Simulation summary

[r²SCAN] zinc impurity at the CSL Σ5 (310)[001] symmetric tilt boundary in fcc copper, Cu-site substitution, d = 2.7 Å from the GB plane, GB area per solute 0.81 nm² (remark: this method missed its lab check): segregation energy relative to a substitutional site in bulk Cu (negative = favorable segregation) = -0.03 eV